Simulation summary

* single Fe adatom at a close-packed step of Mo(110): r2SCAN+rVV10 (remark: the slab's magnetism may be an artefact) minimum Mo distance at the step's foot 2.42 Å, q_Bader at the step foot -0.04 e, absolute value of the Hirshfeld magnetic moment at the step's foot 3.15 μB